Simulation summary

compound, space group, system, theory, remark, result
alpha-GaN, -, "substitutional P impurity at the N site complexed with a Ga self-interstitial, q = +1", r2SCAN, "such values missed their lab check, which had only other elements", "initial-state Ga 2p core-level binding energy shift relative to the pristine crystal for an atom 1.2 Å from the defect center 1.07 eV; initial-state Ga 2p core-level binding energy shift relative to the pristine crystal for an atom 2.1 Å from the defect center 0.87 eV; initial-state Ga 2p ΔBE referenced to the defect-free host (1 atom, distance to defect center 2.3 Å, algebraic minimum over 2 nonequivalent sites at that distance) 0.60 eV; initial-state Ga 2p core-level binding energy shift relative to the pristine crystal for an atom 2.3 Å from the defect center (higher value of 2 inequivalent site types at that distance) 0.79 eV; initial-state Ga 2p core-level binding energy shift relative to the pristine crystal for an atom 3.0 Å from the defect center 0.62 eV; initial-state Ga 2p core-level binding energy shift relative to the pristine crystal for an atom 3.1 Å from the defect center 0.65 eV"
β-Ga2O3, C2/m, "interstitial C, charge +4", r2SCAN, "such values missed their lab check, which had only other elements", "initial-state Ga 2p ΔBE referenced to the defect-free host (1 atom, distance to defect center 2.6 Å, algebraic minimum over 2 nonequivalent sites at that distance) 2.10 eV; initial-state Ga 2p core-level binding energy shift relative to the pristine crystal for an atom 2.6 Å from the defect center (higher value of 2 inequivalent site types at that distance) 2.39 eV; initial-state Ga 2p core-level shift (CLS) in binding energy vs. pristine bulk, mean over 2 atoms 2.7 Å from the defect centre 1.92 eV; initial-state Ga 2p core-level shift (CLS) in binding energy vs. pristine bulk, mean over 2 atoms 3.2 Å from the defect centre 1.56 eV"